YLuO3 in C2/m by DFT-r2SCAN → density 7.901 g/cm³, mean distance to the nearest neighbour 2.225 Å, lattice constant a 13.17 Å, lattice constant b 3.615 Å, lattice constant c 6.251 Å, β of the conventional cell 118.2 °
Cd12S9Te2Se in P31m by DFT-r2SCAN → density 5.012 g/cm³, mean distance to the nearest neighbour 2.574 Å, lattice constant a 7.369 Å, lattice constant c 13.89 Å, mean distance from Se to its 4 nearest neighbours 2.631 Å, mean distance from Te to its 4 nearest neighbours 2.776 Å
Pb2AlGa3O8 in P1 by DFT-PBEsol → density 6.224 g/cm³, mean distance to the nearest neighbour 1.879 Å, lattice constant a 5.213 Å, lattice constant b 5.341 Å, lattice constant c 8.541 Å, mean distance from Ga to its 4 nearest neighbours 1.846 Å
Hf3WO8 in P1 by DFT-PBE → density 10.18 g/cm³, mean distance to the nearest neighbour 2.070 Å, lattice constant a 5.111 Å, lattice constant b 5.164 Å, lattice constant c 5.330 Å, mean distance from Hf to its 7 nearest neighbours 2.157 Å
ordered In0.25Ga0.75S in Pm by DFT-PBEsol → density 4.527 g/cm³, mean distance to the nearest neighbour 2.355 Å, lattice constant a 4.541 Å, lattice constant b 3.703 Å, lattice constant c 9.868 Å, β of the conventional cell 91.05 °
In2Ga2Al2Sb5As in Pm by DFT-r2SCAN → density 5.105 g/cm³, mean distance to the nearest neighbour 2.634 Å, lattice constant a 7.621 Å, lattice constant b 4.395 Å, lattice constant c 10.75 Å, β of the conventional cell 90.03 °
BaSrCaMoO6 in F-43m by DFT-r2SCAN → density 5.239 g/cm³, mean distance to the nearest neighbour 2.157 Å, mean distance from Ba to its 12 nearest neighbours 2.952 Å, mean distance from Sr to its 12 nearest neighbours 2.952 Å
AgMg2 in P63/mmc by DFT-r2SCAN → density 4.259 g/cm³, mean distance to the nearest neighbour 2.857 Å, lattice constant a 5.666 Å, lattice constant c 8.778 Å, mean distance from Mg to its 6 nearest neighbours 2.804 Å
NbW6 in Fmmm by DFT-PBE → density 17.35 g/cm³, mean distance to the nearest neighbour 2.756 Å, mean distance from Nb to its 8 nearest neighbours 2.798 Å
Co6Fe4NiPt in Fmm2 by DFT-PBEsol → density 10.31 g/cm³, mean distance to the nearest neighbour 2.454 Å, lattice constant a 5.012 Å, lattice constant b 7.050 Å, lattice constant c 15.15 Å, mean distance from Ni to its 12 nearest neighbours 2.538 Å
Ta2NbSb in Ama2 by DFT-r2SCAN → density 13.04 g/cm³, mean distance to the nearest neighbour 2.713 Å, lattice constant a 5.284 Å, lattice constant b 7.456 Å, lattice constant c 7.456 Å, mean distance from Nb to its 14 nearest neighbours 3.067 Å
Ag2Mg4Ga2Se7S in Pm by DFT-r2SCAN → density 4.282 g/cm³, mean distance to the nearest neighbour 2.443 Å, lattice constant a 6.759 Å, lattice constant b 8.401 Å, lattice constant c 7.083 Å, β of the conventional cell 90.26 °
W2MoSi4Ge2 in C2 by DFT-PBEsol → density 9.631 g/cm³, mean distance to the nearest neighbour 2.568 Å, lattice constant a 4.637 Å, lattice constant b 8.064 Å, lattice constant c 6.651 Å, β of the conventional cell 90.22 °
MnBiRu2O6 in R3 by DFT-PBEsol → density 8.280 g/cm³, mean distance to the nearest neighbour 2.004 Å, lattice constant a 5.258 Å, lattice constant c 14.12 Å, mean distance from Ru to its 3 nearest neighbours 2.029 Å
ordered Hf0.75Ti0.25O2 in I-42m by DFT-PBE → density 8.906 g/cm³, mean distance to the nearest neighbour 1.981 Å, lattice constant a 5.034 Å, lattice constant c 10.46 Å, mean distance from Hf to its 4 nearest neighbours 2.091 Å, mean distance from Ti to its 4 nearest neighbours 1.863 Å
In2GaAl3P6 in P31m by DFT-PBE → density 3.474 g/cm³, mean distance to the nearest neighbour 2.408 Å, lattice constant a 6.907 Å, lattice constant c 6.552 Å, mean distance from P to its 4 nearest neighbours 2.449 Å